At the r²SCAN level, Na₄Pu₃TiS₈ in C2/m shows a shortest Ti–S distance of 2.59 angstrom, a shortest Pu–S distance of 2.77 angstrom and a shortest Na–S distance of 2.88 angstrom.
According to r²SCAN, BaPtInSn2 in Imm2 has an electric field gradient Vzz at Pt of 2.24 ×10²¹ V/m² and an asymmetry parameter of the electric field gradient at Pt of 0.90.
According to r²SCAN, the 197Au Mössbauer spectrum of Ca2Pt4AuSi3 in P-4m2 has an Au quadrupole splitting of -0.10 mm/s, an electric field gradient Vzz at Au of -0.94 ×10²¹ V/m² and an asymmetry parameter of the electric field gradient at Au of 0.00.
According to r2SCAN with HSE06 band edges, hafnium at the scandium position (Hf_Sc) in SrSc₂F₈ in C2/m (in the growth that favours it most) (remark: further charges may be stable) has an E_form at the VBM (q = +1) of -6.48 eV and an E_form at the VBM (q = 0) of 0.05 eV.
At the r2SCAN+SOC level, hole transport in Ir₄Si₅ in P2₁/m (remark: The undoped crystal's own electrons and holes change the coefficient by 10 μV/K or more up to 10²¹ per cm³ at 300 K, up to 10²¹ at 600 K and up to 10²¹ at 900 K, and the second set's often at heavier doping and lower temperature too. Those values, of which some even have their sign reversed, hang on the overlap, and on giving electrons and holes the same relaxation time. HSE06 gives these bands no gap) shows a 600 K Seebeck coefficient when doped to 1e+18 carriers per cubic centimeter of -2 uV/K, a 600 K Seebeck coefficient when doped to 1e+19 carriers per cubic centimeter of -2 uV/K and a 600 K Seebeck coefficient when doped to 1e+21 carriers per cubic centimeter of -4 uV/K.
At the r²SCAN level, YAgAu in P4/nmm shows an electric field gradient Vzz at Ag of -0.75 ×10²¹ V/m², an electric field gradient Vzz at Au of -15.2 ×10²¹ V/m² and an asymmetry parameter of the electric field gradient at Au of 0.00.
At the r2SCAN with HSE06 band edges level, Al4GeO8 in C2/m (remark: only lower bounds) shows an n-type Fermi-level limit below the conduction band edge of 2.10 eV.
According to r²SCAN, NaYRuH₆ in F4̄3m (at 600 K) has a phononic part of the thermal conductivity of 4.2 W m-1 K-1, an isotope-pure lattice thermal conductivity (LTC) of 4.2 W m-1 K-1, a lattice thermal conductivity including grain-boundary scattering (100 nm grains) of 3.6 W m-1 K-1, a lattice thermal diffusivity (D_lat) of 1.3 mm²/s and a heat-capacity-weighted anharmonic linewidth (% of frequency) of 6.3.
According to r2SCAN+rVV10, the 197Au Mössbauer effect in Cs₂AuPS₄ in Pbcm has an Au quadrupole splitting of -5.85 mm/s, an electric field gradient Vzz at Au of -55.2 ×10²¹ V/m² and an asymmetry parameter of the electric field gradient at Au of 0.01.
At the r2SCAN+SOC level, n-type conduction in ZrGeTe in P4/nmm (remark: The undoped crystal's own electrons and holes change the coefficient by 10 μV/K or more up to 10²¹ per cm³ at 300 K, up to 10²¹ at 600 K and up to 10²¹ at 900 K, and the second set's often at heavier doping and lower temperature too. Those values, of which some even have their sign reversed, hang on the overlap, and on giving electrons and holes the same relaxation time. r2SCAN can close a real gap. HSE06 gives these bands no gap) shows a 900 K Seebeck coefficient when doped to 1e+18 carriers per cubic centimeter of 1 uV/K, a 900 K Seebeck coefficient when doped to 1e+19 carriers per cubic centimeter of 1 uV/K, a 900 K Seebeck coefficient when doped to 1e+20 carriers per cubic centimeter of 1 uV/K and a 900 K Seebeck coefficient when doped to 1e+21 carriers per cubic centimeter of 3 uV/K.
At the r²SCAN level, the 189Os Mössbauer spectrum of LaOsRhB2 in F222 shows an electric quadrupole interaction parameter eQV_zz for osmium of 25.04 mm/s, an electric field gradient Vzz at Os of 35.2 ×10²¹ V/m² and an asymmetry parameter of the electric field gradient at Os of 0.12.
According to HSE06+SOC, In₀.₁₂₅Al₀.₄₃₇₅Ga₀.₄₃₇₅N/InₓAl₁₋ₓN (x = 0.1875) on GaN(0001) (remark: the electron barrier from the first layer into the second missed its lab check) has a computed band gap of the second layer of 3.908 eV.
According to r²SCAN, the 193Ir Mössbauer spectrum of Hf4IrCu in Cmmm has an Ir quadrupole splitting of -1.35 mm/s, an electric field gradient Vzz at Ir of -8.06 ×10²¹ V/m² and an asymmetry parameter of the electric field gradient at Ir of 0.73.
At the r2SCAN+U level, HgPuO₄ in P2₁/c shows an electric field gradient Vzz at Hg of -61.5 ×10²¹ V/m², an asymmetry parameter of the electric field gradient at Hg of 0.44, a magnitude of CQ(Hg) of 575 MHz and a position of the highest-frequency peak in the mercury NQR spectrum of 297 MHz.
According to r2SCAN+SOC, VFe₅Al₂ in I4/mmm has an Al orbital moment for magnetization along the c axis of -0.003 μB and an orbital moment of Al for a-axis magnetisation of -0.002 μB.
At the r2SCAN+rVV10 level, TlHg₂TcF₆ in P2₁/m shows an asymmetry parameter of the electric field gradient at Tl of 0.29, an electric field gradient Vzz at Hg of -23.3 ×10²¹ V/m², an asymmetry parameter of the electric field gradient at Hg of 0.90, a magnitude of CQ(Hg) of 218 MHz and a position of the highest-frequency peak in the mercury NQR spectrum of 123 MHz.
According to HSE, Se on Bi's site in Bi2Se2S in R3m (site 3a at 0 0 0) (remark: further charges may be stable) has a charge-state transition level (+/-) referenced to the VBM of 0.57 eV and a charge-state transition level (+/-) under the CBM of 0.54 eV.
According to r²SCAN, Sc6MnBi2 in P-62m has a net spin moment of 0.14 μB/atom.
According to r2SCAN+U shifted to the HSE06 gap, ZnVSF₅ in P1̄ has a refractive index at a wavelength of 589 nm of 1.25 and an optical absorption coefficient for vertical transitions at a wavelength of 589 nm of 1.4 per μm.
At the r2SCAN+SOC level, Y2Fe2Al2C in C2/m shows a magnetic anisotropy constant K of 0.65 MJ/m³ and a magnetic anisotropy ΔE of 0.25 meV per magnetic atom.
According to r²SCAN, K2SrV4O12 in P4/nbm (at 300 K) has a percentage contribution of four-phonon processes to the scattering of heat-carrying phonons of 13 and a percentage of lattice thermal conductivity from wave-like tunnelling of 33.
According to r2SCAN+rVV10, SnSe (111) (Cmcm) on a rhombohedral InBO₃ (101̄4) substrate has an interfacial dipole energy of -0.67 eV.
According to r2SCAN+SOC, Hf₂ZrMn₉ in R3̄m has an orbital moment of Hf for a-axis magnetisation of -0.024 μB and a m_orb(Hf) for M ∥ [0.50 1 −0.19] of -0.028 μB.
According to r2SCAN+U, Fe2P2O7 in P-1 has an antiferromagnetic ordering temperature of 12 K.
According to r2SCAN+SOC, CdBeTe₂ in Cm has a thermoelectric power of the undoped crystal at 900 K of -148 uV/K.
At the r2SCAN shifted to the HSE06 gap level, K₂CrF₈ in C2/m shows a computed E_onset − Eg of 0.07 eV.
Experiment gives CuN3 (I41/a) a band gap of 4.17 eV. At the GW (G₀W₀@r2SCAN) level, copper(I) azide in I4₁/amd shows a computed energy band gap of 2.24 eV.
According to r2SCAN with HSE06 band edges, tungsten at the tantalum position (W_Ta) in strontium yttrium tantalate in P2₁/c (remark: further charges may be stable) has a ZPL (h⁺ capture at q = 0) of 4.21 eV, a lattice reorganization energy λ (h⁺ capture, initial q = 0) of 0.99 eV, an average phonon energy for hole capture in charge state 0 of 83 meV, a peak photon energy emitted if hole capture by the 0 charge state is radiative of 3.22 eV and a FWHM at 300 K of the luminescence from hole capture by a centre of charge 0 of 0.70 eV.
According to r2SCAN+rVV10 with HSE06 band edges, orthorhombic Fe₃Al₂Si₄ (001)/monoclinic BiSe₂ (101̄) (remark: this method failed a lab check: a barrier's change between two metals on one substrate) has a ΦBn of 0.68 eV and a ΦBp of 0.02 eV.
According to r2SCAN+SOC, hole transport in KLiBeF₄ in P6₃ (remark: The holes are so heavy that they may hop rather than move in bands, which the calculation assumes) has a highest power factor normalised by the relaxation time at 600 K of 11 ×10¹⁰ W/(m K² s) and a highest power factor normalised by the relaxation time at 900 K of 10 ×10¹⁰ W/(m K² s).
At the r2SCAN+SOC level, FeNi6As in P4/mmm shows a magnetic anisotropy constant K of 0.51 MJ/m³, a magnetic anisotropy ΔE of 0.047 meV per magnetic atom, an anisotropy field of 1.4 T, a κ (magnetic hardness) of 0.90 and a theoretical maximum energy product of 158 kJ/m³.
According to HSE, KLiBiF₆ in P3̄1c has a computed direct band gap of 1.58 eV and a bandgap calculated with spin–orbit coupling (SOC) of 1.47 eV.